crystal  method  remark  thermochemical threshold energy at 0 K [eV]
process TaF5(g) + e⁻ → TaF4(g) + F⁺(g) + 2e⁻  B2GP-PLYP-D3(BJ)//ωB97X-D3(BJ)  not checked against measurements  23.39
reaction Ru(O)H(g) + e⁻ → RuH⁺(g) + O⁻(g) + e⁻  B2GP-PLYP-D3(BJ)//ωB97X-D3(BJ)  not checked against measurements; a ground state's spin is unsure  11.93